First-principles data

According to r2SCAN+U, Zn₂VWO₆ (space group P2₁/c, no. 14) has a hole effective mass along [010] of 1.5 m_e, a hole effective mass at 3° from the a axis of 1.6 m_e and a mh* (3° from c*) of 8.5 m_e.
According to r2SCAN, K₅RhO₄F₂ (space group Amm2, no. 38) has a mh* (∥ c) of 9.4 m_e, a hole effective mass along [010] of 12 m_e and a mh* along a of 16 m_e.
At the r2SCAN+U level, FeV₅(PO₄)₆ (space group P1, no. 1) shows a hole effective mass at 12° from [011̄] of 13 m_e and a hole effective mass at 20° from [101̄] of 44 m_e.
According to r2SCAN, K₂Li₃F₅ (space group Amm2, no. 38) has a hole effective mass along [010] of 5.0 m_e and a mh* along a of 8.8 m_e.
According to r2SCAN+rVV10, C₁₂H₁₃NO₆ (space group P1̄, no. 2) has a hole band mass in a direction inclined at 2° to [001] of 5.4 m_e, a hole effective mass at 7° from [11̄0] of 14 m_e and a hole effective mass at 24° from [110] of 29 m_e.
At the r2SCAN level, monoclinic K₃Fe(CN)₆ (space group P2₁/c, no. 14) shows a hole effective mass at 7° from the a axis of 15 m_e, a hole effective mass along [010] of 38 m_e and a mh* (7° from c*) of 41 m_e.
At the r2SCAN+rVV10 level, Ba2LaGaS5 (space group Cmc21) shows a hole effective mass along [010] of 0.46 m_e, a mh* along a of 3.3 m_e and a mh* (∥ c) of 6.0 m_e.
At the r2SCAN level, NaLi₂YBi₂ (space group P3̄m1, no. 164) shows an in-plane (ab) hole effective mass of 0.69 m_e and a mh* (∥ c) of 0.072 m_e.
At the r2SCAN+rVV10 level, C₉H₁₁N₃O₂ (space group P1̄, no. 2) shows a hole effective mass at 15° from [101̄] of 6.7 m_e, a hole effective mass at 18° from [110] of 11 m_e and a hole effective mass at 30° from the a axis of 27 m_e.
According to r2SCAN+rVV10, TmLuS₂Br₂ (space group Pmm2, no. 25) has a hole effective mass along [010] of 0.37 m_e, a mh* along a of 0.76 m_e and a mh* (∥ c) of 5.3 m_e.
At the r2SCAN level, Rb2AgZnF6 (space group I4/mmm) shows an in-plane (ab) hole effective mass of 2.9 m_e and a mh* (∥ c) of 0.88 m_e.
At the r2SCAN level, AgNb₃O₈ (space group Ibam, no. 72) shows a hole effective mass along [010] of 2.3 m_e, a mh* (∥ c) of 5.5 m_e and a mh* along a of 7.1 m_e.
At the r2SCAN+U+rVV10 level, Fr2VBr6 (space group I4/mmm) shows an in-plane (ab) hole effective mass of 2.5 m_e and a mh* (∥ c) of 1.5 m_e.
At the r2SCAN+rVV10 level, C₂₀H₁₈F₄N₂NiO₆ (space group P1̄, no. 2) shows a hole effective mass at 12° from [011] of 20 m_e.
At the r2SCAN+rVV10 level, NaLiAg₂I₄ (space group I4̄, no. 82) shows an in-plane (ab) hole effective mass of 1.8 m_e and a mh* (∥ c) of 1.4 m_e.
According to r2SCAN, AgCd₂PaO₆ (space group C2/m, no. 12) has a hole effective mass at 8° from the a* axis of 1.5 m_e, a hole effective mass along [010] of 3.2 m_e and a hole band mass in a direction inclined at 8° to [001] of 4.7 m_e.
At the r2SCAN+rVV10 level, CuMnP₂S₆ (space group C2, no. 5) shows a hole effective mass along [010] of 1.3 m_e, a hole effective mass at 20° from the a* axis of 2.9 m_e and a hole effective mass at 13° from [101̄] of 4.5 m_e.
According to r2SCAN, Dy₂GeO₅ (space group C2/c, no. 15) has a mh* (∥ c) of 1.5 m_e and a hole effective mass along [010] of 11 m_e.
According to r2SCAN+rVV10, C3H12BiCl3N6S3 (space group Cc) has a mh* (18° from c*) of 3.5 m_e, a hole effective mass along [010] of 7.6 m_e and a hole effective mass at 18° from the a axis of 9.3 m_e.
According to r2SCAN+rVV10, Tl₂PuS₃ (space group P2₁/m, no. 11) has a hole effective mass along [010] of 0.92 m_e, a hole effective mass at 10° from [101̄] of 1.3 m_e and a hole effective mass at 25° from the a* axis of 3.4 m_e.
According to r2SCAN, TlAlF₄ (space group C2/c, no. 15) has a mh* (∥ c) of 1.9 m_e, a hole effective mass along [010] of 2.8 m_e and a hole effective mass perpendicular to the bc plane of 46 m_e.
At the r2SCAN level, Na₂Pd₃O₄ (space group Immm, no. 71) shows a mh* along a of 0.31 m_e, a hole effective mass along [010] of 2.9 m_e and a mh* (∥ c) of 22 m_e.
At the r2SCAN+rVV10 level, Rb₂ZrS₄ (space group Pbca, no. 61) shows a mh* along a of 0.54 m_e, a hole effective mass along [010] of 33 m_e and a mh* (∥ c) of 40 m_e.
At the r2SCAN+rVV10 level, VS2I2 (space group P-1) shows a hole effective mass at 10° from [011̄] of 2.6 m_e, a hole effective mass at 7° from [11̄1̄] of 4.0 m_e and a hole effective mass at 26° from the normal to the ac plane of 6.4 m_e.